First-principles data

At the r2SCAN+D3(BJ) level, ordered Zn0.5Cd0.5Al0.5Ga1.5O4 (P-1) shows an excess enthalpy over a mechanical mixture of C2/m ZnCdGa4O8 and C2/m ZnCdAl4O8 of -5.818 meV/atom.